Calculated properties

[rev-vdW-DF2] Si₂H₆(a) → SiH₃SiH₂(a) + H(a) on Si-terminated TaSi₂(101̄2) predosed to a coverage of 15.7 F atoms/nm², supercell area of 1.53 nm² (remark: this method missed its lab check on clean surfaces' barriers; the surface itself rearranges; the layer rearranges into a lower form than its reference; it may split as it lands; the layer has a lower arrangement that the search missed; counts from the reactant's rearranged layer; the search may have missed a lower arrangement of the layer; may include a further rebuilding of the surface): forward activation barrier from the adsorbed reactant = 0.82 eV
[PBEsol] isolated Ir atom adsorbed at the B-type ledge of Pt(111) (triangular microfacet geometry) (remark: functionals disagree on its spin): distance to the nearest Pt atom at the step's foot = 2.52 Å, Bader charge at the foot of the step = 0.10 e, absolute value of the Hirshfeld magnetic moment at the step's foot = 0.00 Bohr magnetons
[LAK on r2SCAN geometries] a-In–Ga–Zn–O with cation ratio In:Ga:Zn = 2:3:1, O atom (bonded to 1 In and 2 Zn; 3.13 Å from the defect) at interstitial H (charge -1; as a hydroxyl; nearest metals Ga at 2.3 Å, In at 2.7 Å, In at 2.8 Å, In at 3.1 Å and Ga at 3.2 Å) (remark: such values missed their lab check; a learned potential made the glass; it may ionize in a larger cell; metals trap two of the electrons, and in HSE06 such forms are almost never as stable as charge +1): ¹⁷O quadrupole coupling constant (C_Q) = 3.91 MHz
[PBEsol] α-cristobalite SiO2(101) with 4.9 single silanols per nm², band of the Si-O stretch of OH bonded to Si (mixed with the bend of OH bonded to Si; motion of the slab's own bonds; the lower in wavenumber of 2 such; one mode per cell) at the reacting site before the step Ga-O-H* + HfCl4 → Ga-O-HfCl3* + HCl (earlier: GaMe3 binds at O-H and loses Me as CH4, then H2O replaces the grafted group's Me with OH, releasing CH4 (twice)), 1.6 nm² cell (remark: such values missed their lab check in r2SCAN+rVV10; another conformer than in r2SCAN+rVV10): vibrational frequency in the harmonic approximation = 884 cm-1
[LAK] Mg₃Pt [P6₃cm], r²SCAN geometry: ρλ along the a axis at constant λ = 14.8 ×10⁻¹⁶ Ω m², ρ₀λ product along c (constant mean free path approximation) = 13.4 ×10⁻¹⁶ Ω m², constant-mean-free-path ρλ (harmonic mean over the three principal axes) = 14.3 ×10⁻¹⁶ Ω m²
[r2SCAN+rVV10] Lu_W in free-standing monolayer 2H-WS₂ (remark: a lower bound, as the guest's own compounds aren't counted; not checked against measurements): formation energy of the neutral defect (W-rich, Lu from hcp Lu) = 0.38 eV, formation energy of the neutral defect (S-rich, Lu from hcp Lu) = -2.17 eV
[r2SCAN on r2SCAN+rVV10 geometries] OH/H-terminated Ge(100)-(2×1) (one of each per dimer, all OH on the same side of the dimer row), surface Ge atom (bonded to 3 Ge, and to C of the adsorbate; 1.5 Å below the adsorbate-free surface's top heavy atom) beside reacted ZnEt2 (split into C2H6OZn (with OH from the slab, on O) and C2H5 (on Ge)), 0.78 nm⁻² coverage (remark: other products may be lower): net Bader charge of the germanium atom in the ground state = 0.41 e, Bader charge on core-ionised Ge, counting the hole's positive charge = 0.06 e
[r2SCAN on r2SCAN+rVV10 geometries] clean NiAl(110) slab, C atom (in a molecule with no bond to the surface; bonded to 3 H and N; C-N 1.44 Å; one of 8 alike) of intact adsorbed Ta(NMe2)5, 1.08 nm⁻² coverage: net Bader charge of the carbon atom in the ground state = 0.40 e, Bader charge on core-ionised C, counting the hole's positive charge = -0.76 e, number of electrons gained by the adsorbate on core-hole formation from Bader analysis, which overestimates the charge transfer = 0.32, CLS_max − CLS_min for C 1s over like atoms (initial state) = 0.17 eV
[rev-vdW-DF2] the reaction SiF(CH3)3* → SiF(CH3)2* + CH3* on W(110) (remark: not checked against measurements): reaction energy for separately adsorbed reactants and products = -1.08 eV
[r2SCAN on r2SCAN+rVV10 geometries] non-crystalline Hf₂Si₂O₅N₂, reaction Hf-N + H2 → Hf-H + H-N of one molecule with one Hf-N bond, bond with min. ETS among those tested (remark: barely checked against measurements; a learned potential made the glass; probably about 0.2 eV too low, to judge by coupled cluster on molecules; the search is unsure in glasses with a metal; not counting bonds whose product is barely a minimum; the attacked bond doesn't fully break): E_act with respect to the molecule's most favorable state next to the bond = 0.42 eV
[r2SCAN] a-In–Ga–Zn–O with cation ratio In:Ga:Zn = 1:2:1, O atom (bonded to 2 Ga and 1 Zn; 3.07 Å from the defect) at an O vacancy (charge 0; the missing O was bonded to 1 In and 2 Ga; nearest metals Ga at 1.6 Å, In at 1.9 Å, Ga at 2.4 Å, Zn at 2.8 Å and In at 3.6 Å) (remark: such values missed their lab check; a learned potential made the glass): ¹⁷O quadrupole coupling constant (C_Q) = 4.40 MHz, electric field gradient asymmetry parameter = 0.47
[DD-PBE0 on HSE06 geometries] β-silicon nitride, germanium substituting for silicon complexed with hafnium substituting for silicon, charge -1, spin 1/2, about C1 symmetry, nucleus: Hf with 5 N at 2.00 to 2.66 Å, part of the defect and with the most spin (remark: this charge is never the stable one): Voronoi spin population of the atom = 0.376 electrons
[PBEsol on rescaled r2SCAN geometries] Re [P63/mmc], free-standing 0.67 nm thick (0001) film, 3 atomic layers (remark: not checked against measurements): formation energy per atom relative to the parent bulk crystal at 0 K = 0.875 eV atom⁻¹, effective surface energy γ_eff at 0 K (excess energy per nominal area) = 3.21 J m⁻²
[transition-state theory on RPBE with r2SCAN+rVV10's prefactor] a single Zn adatom at a close-packed step of Cu(100) (remark: the same calculation in r2SCAN+rVV10 missed its lab check on barriers; the prefactor is assumed, and may be tenfold off): step-down rate per path via exchange with a step-edge atom at 25 °C = 4000 s⁻¹, step-down rate per path via exchange with a step-edge atom at 100 °C = 260000 s⁻¹, step-down rate per path via exchange with a step-edge atom at 250 °C = 3e+07 s⁻¹, step-down rate per path via exchange with a step-edge atom at 400 °C = 4.2e+08 s⁻¹
[r2SCAN-D4//ωB97X-D3(BJ)] Pd(NH₂)(hfac)(g) → Pd(NH₂)(g) + hfac(g), hfac: hexafluoroacetylacetonato (remark: not checked against measurements): 0 K bond dissociation energy = 3.48 eV
[ωB97X-D3(BJ)] the gas-phase ligand exchange TaH3Cp2 + AlCl3 → TaH3CpCl + AlCpCl2: change in entropy from reactants to products at 298 K and 1 bar = 47.8 J/(mol K), vibrational zero-point term in ΔrH = -5.0 kJ mol⁻¹
[HSE06] hexagonal gallium nitride, scandium substituting for gallium complexed with a nitrogen vacancy defect, charge -1, spin 1, about Cs symmetry, nucleus: N with 4 Ga at 1.94 to 1.99 Å, 4.33 Å from the atom with the most spin, mean of 2 alike (remark: the ground state is unsure): local p-channel spin population (PAW-sphere projection) = 0.021 electrons
[r2SCAN on HSE06 geometries] o-hafnium oxide [Pca2₁], fluorine substituting for oxygen complexed with yttrium substituting for hafnium, charge -1, spin 1/2, on the O site with 3 Hf at a mean 2.10 Å, about C1 symmetry, nucleus: O with 3 Hf at 2.05 to 2.17 Å and 1 Y at 2.91 Å, 2.17 Å from the atom with the most spin (remark: this charge is never the stable one; the electron may be partly the host's own): ¹⁷O NQCC = 1.62 MHz, Voronoi spin population of the atom = 0.069 electrons
[rev-vdW-DF2] the reaction SiHCl3* → SiCl3* + H* on Si-terminated NbSi2(10-12) precovered with 3.9 N(CH3)2 per nm², 1.53 nm² cell (remark: this method missed its lab check on clean surfaces' barriers; the surface itself rearranges; the barrier may be too low, as DFT didn't follow the whole path): forward activation barrier from the adsorbed reactant = 0.89 eV, apparent activation energy relative to the gas-phase reactant = 0.49 eV
[LAK on r2SCAN geometries] In2O3 (Ia-3) with S on 2.08% of the O sites (9.5×10²⁰ cm⁻³), periodic array of neutral dopants, at the undoped r2SCAN lattice, no spin-orbit coupling (remark: not checked against measurements): v_doped/v_undoped (conduction band velocity, supercell folding corrected, at the filling level for one electron per dopant) = 1, fraction of spectral weight remaining in the unfolded conduction band at the one-electron-per-dopant filling level = 97 %, sulfur admixture in the conduction band at the level reached if each dopant gave one electron = 1.2 %, contribution of the replaced host atom to the conduction band before doping, at the Fermi level for one electron per dopant = 0.9 %
[HSE06] HfSiO4 [I41/amd], Y on Hf's site next to Y on Hf's site, in its lowest form at each charge (remark: the supercell may bias an open shell's anisotropy; not checked against measurements): rate of change of formation energy with (001) in-plane biaxial tensile strain at charge 0 = -384 meV/%, minimum ∂E_form/∂ε over orientations, uniaxial tension along [100] with lateral relaxation, charge state 0 = -231 meV/%, strain sensitivity of the defect formation energy under [100] uniaxial tensile stress, signed maximum over orientations (q = 0) = -134 meV/%
[r2SCAN] strontium oxide (SrO) [Fm3̄m], cleavage along the (111) plane, split across an interplanar gap of 1.49 Å, exposing strontium on one face and oxygen on the opposite face (remark: may depend on the slab's thickness): largest magnetic moment on any atom after complete rigid separation = 0.83 Bohr magnetons
[HSE06] nitrogen vacancy (V_N) in the vicinity of the SiO₂/GaN(11̄00) interface, 1.7-Å depth into GaN relative to interface 1, bonded to 4 Ga atoms (remark: one site in one model; one charge is only metastable; the defect moves or rebonds away from this site; this method missed its lab check): trap energy ET − EV for the +1/0 transition, with respect to the GaN valence band = 3.95 eV, (+1/0) charge transition level below the CBM of GaN = -0.74 eV, +1/0 CTL referenced to the VBM of amorphous SiO₂ = 4.85 eV, thermodynamic transition level (+1/0), energy below the conduction band minimum of amorphous SiO₂ = 2.63 eV
[r2SCAN] α-alumina [R3̄c], hafnium substituting for aluminum complexed with an aluminum vacancy defect, net charge -2 e: atoms-in-molecules (AIM) charge of one oxygen atom 3.9 Å from the defect's center = -1.56 e, atoms-in-molecules (AIM) charge of one oxygen atom 4.1 Å from the defect's center = -1.64 e, atoms-in-molecules (AIM) charge of one oxygen atom 4.3 Å from the defect's center = -1.64 e, partial charge q from Bader analysis of one O atom 4.5 Å away from the defect center, the lower in signed value of 2 types there = -1.64 e, Bader charge of one O atom 4.5 Å from the defect center (higher value of the 2 types at that distance) = -1.58 e, atoms-in-molecules (AIM) charge of one aluminum atom 4.9 Å from the defect's center = 2.50 e
[HSE06 on r2SCAN geometries] amorphous Ga-Zn oxide (Ga:Zn = 1:1), H atom (neighbours Ga at 1.56 Å (which has 3 O), Ga at 1.99 Å (3 O); nearest O at 2.52 and 2.61 Å) at an O vacancy holding one H (charge -1; as H on metal; the missing O was bonded to 2 Ga and 1 Zn; nearest metals Ga at 1.7 Å, Ga at 2.0 Å, Zn at 2.2 Å, Ga at 3.6 Å and Ga at 3.6 Å) (remark: such values missed their lab check, which had only other elements; a learned potential made the glass; metals trap two of the electrons): electric quadrupole coupling constant C_Q of the ²H nucleus = 0.079 MHz, electric field gradient asymmetry parameter = 0.20
[rev-vdW-DF2] a single Pt adatom on 4H-SiC(0001), with one H on each top Si atom (remark: the same calculation in r2SCAN+rVV10 missed its lab check on barriers; it has partly or wholly broken a bond of the surface): Ea for hopping along the fast-diffusion direction = 0.255 eV
[ωB97M-V//ωB97X-D3(BJ)] gas-phase oxidative addition Ru(Me-amd)2(CO) + N2H4 → Ru(Me-amd)2(NH2)2(CO), Me-amd: N,N'-dimethylacetamidinate (remark: this method missed its lab check on transition metals' reaction enthalpies; a species has a lower, rearranged form): 298 K reaction enthalpy = 2.7 kJ mol⁻¹, ΔGr at 1 bar and 100 °C = 77.6 kJ mol⁻¹, ΔGr at 1 bar and 200 °C = 95.4 kJ mol⁻¹, ΔGr at 1 bar and 300 °C = 112.4 kJ mol⁻¹, ΔGr at 1 bar and 400 °C = 128.8 kJ mol⁻¹
[r2SCAN+rVV10 with HSE06 band edges] stibnite (antimony trisulfide), tin substituting for sulfur, 4c site, 3 Sb neighbors, mean distance 2.75 Å, chemical potentials giving the lowest formation energy: Δμ(Sn) = -0.51 eV, Δμ(S) = -0.53 eV (elemental references) (remark: not checked against measurements): formation energy at the VBM for charge state +5 = -1.69 eV, formation energy at the VBM for charge state +4 = -1.88 eV, formation energy at the VBM for charge state +3 = -0.67 eV, formation energy at the VBM for charge state +2 = -0.19 eV, formation energy at the VBM for charge state +1 = 0.72 eV, formation energy at the VBM for charge state 0 = 1.54 eV
[PW6B95-D3(BJ)//ωB97X-D3(BJ)] product-complex minimum on the gas-phase potential energy surface for the protolysis Mo(CH₂CHCH₂)₄ + HI → Mo(CH₂CHCH₂)₃I + CH₃CHCH₂, singlet spin state (remark: not checked against measurements): 298 K enthalpy referenced to the isolated reactants = -92.0 kJ mol⁻¹
[HSE06 on r2SCAN geometries] AlN (P63mc) with Ga on 2.78% of the Al sites (1.3×10²¹ cm⁻³), periodic array of neutral dopants, at the undoped r2SCAN lattice, no spin-orbit coupling (remark: not checked against measurements): EV(doped) − EV(undoped) with the host cores aligned = 0.013 eV, unfolded weight at the valence band edge Ev = 99 %, VBM weight on Ga = 1.0 %, doping-induced conduction band edge shift (aligned at the host cores) = -0.050 eV, spectral weight retained by the conduction band edge = 99 %, percentage contribution of gallium to the conduction band minimum (CBM) = 2.8 %
[PBEsol ΔSCF on r2SCAN+rVV10 geometries] TiN(111), with a full layer of NH in the places of the next N, Cl atom (bonded to Al; accepting 2 H bonds from N) of intact adsorbed AlMe2Cl, coverage 1.08 per nm² (remark: not checked against measurements; an idealized termination; a bond of the surface opens; the hole is probably overscreened in this small cell): core-level Cl 2p3/2 binding-energy shift (relative to Cl bonded to Al in gaseous AlMe2Cl, after adding the adsorbate-free surface's work function) = -4.01 eV
[r2SCAN molecular dynamics] H-terminated Si(110) with an additional 6.4 H per nm², recoil ejection of SiH3 from the surface, 1.25 nm² cell, 0 K, initial velocity along the outward normal given to the whole SiH₃ unit, which is anchored by 1 Si-Si bond and whose Si sits 1.36 Å below the top atom (remark: this method missed its lab check on differences between elements' cohesive energies; the threshold for a recoil of one of its atoms alone could be quite different): minimum recoil energy for ejection = 5.00 eV, threshold recoil energy divided by the unrelaxed removal energy = 1.61